Simulation summary

1. Pb$_3$SeTe$_2$ in Immm: r²SCAN atomic volume 33.1 A^3/atom
2. GeTe$_2$ in I4/mmm, lattice parameters set to SnTe$_2$ values: DFT-LDA theoretical band-gap energy 0.00 eV [experiment: GeTe2 (cubic): optical gap 0.7 eV (film, annealed at 200 °C, crystallised, some Te-Te bonds, Tauc plot)]
3. Mg2ScNbO6 in C2/m: MACE-MPA-0 (machine-learned potential) frequency of the lowest Γ-point optical mode (negative values denote imaginary frequencies) -105.0 1/cm
4. BaGe$_2$F$_6$ in Immm: PET-MAD-S 1.6 (machine-learned potential) (remark: without LO-TO splitting) highest-frequency Γ mode without LO–TO splitting 412 1/cm
5. HfTiGe in I4/mmm: DFT-LDA electronic DOS in a window of about ±0.2 eV centered on the Fermi energy 0.909 states/eV per atom
6. YHBrI in P63mc, +2% uniaxial strain along [0001]: PET-OMAD-S+D3(BJ) (machine-learned potential) (remark: without LO-TO splitting) highest-frequency Γ mode without LO–TO splitting 1066 1/cm
7. HfAuCuZn in F$\bar{4}$3m: r²SCAN E$_{form}$ -0.32 eV atom⁻¹
8. BeCdHg$_3$Te$_5$ in P1: PET-OMat-S (machine-learned potential) E$_{form}$ -0.25 eV atom⁻¹
9. Lu4N2O3 in C2/m: GGA-PBEsol m$_e$* 0.82 m_0
10. PtCu$_2$Zn$_3$ in P4/mmm, lattice parameters set to PtAu$_2$Zn$_3$ values: HSE (remark: without LO-TO splitting) highest-frequency Γ mode without LO–TO splitting 160 1/cm
11. AgAlSiS4 in I-4, +1% biaxial strain in the (001) plane: HSE theoretical minimum direct band gap 4.287 eV
12. WFe$_2$Ni in P4/mmm, under 2.5 GPa pressure: LDA (VWN) net spin moment 0.37 Bohr magnetons per atom